| Formula | Space group | System | Method | Shear modulus [GPa] | Young's modulus [GPa] | measured |
|---|---|---|---|---|---|---|
| CrKTe$_{2}$ | R$\bar{3}$m | - | r2SCAN meta-GGA | 23 | 57 | - |
| NiZnF$_{4}$ | P2$_{1}$/c | - | r2SCAN meta-GGA | 55 | 145 | - |
| RuZrSi | P$\bar{6}$2m | - | r2SCAN meta-GGA | 107.8 | 275 | - |
| Han purple (CuBaSi$_{2}$O$_{6}$) | I4/mmm | - | r²SCAN+rVV10 | 33 | 89 | - |
| CdRb$_{2}$I$_{4}$ | Fd$\bar{3}$m | - | r²SCAN+rVV10 | 3 | 10 | - |
| In$_{8}$PtCe$_{2}$ | P4/mmm | - | r2SCAN meta-GGA | 38.1 | 96 | - |
| CoCu2Ga6 | I4/mmm | - | r2SCAN meta-GGA | 38 | 101 | - |
| Cd2V2O7 | C2/m | - | r²SCAN+rVV10 | 30 | 81 | - |
| VTiB$_{4}$ | P6/mmm | - | r2SCAN meta-GGA | 262.3 | 598 | - |
| NiLu$_{2}$BaO$_{5}$ | Immm | - | r2SCAN meta-GGA | 80 | 205 | - |
| CsSCN | Pnma | - | r²SCAN+rVV10 | 6 | 16 | - |
| SnAgSc | F$\bar{4}$3m | non-spin-polarized | r2SCAN meta-GGA | 41 | 105 | - |
| Ho$_{2}$O$_{3}$ | C2/m | - | DFT (PBE) | 66 | 173 | Ho2O3 (Ia-3): Young's modulus = 175 GPa; Ho2O3 (Mn2O3 type, Ia-3): shear modulus = 65.64 GPa (polycrystal, 298 K, resonance) |
| TcK$_{2}$I$_{6}$ | I4/m | - | r²SCAN+rVV10 | 6 | 16 | - |
| Al3O3(PO4) | R3m | - | r2SCAN meta-GGA | 96 | 246 | - |
| Au2In | Pnma | no spin | r2SCAN meta-GGA | 23 | 62 | - |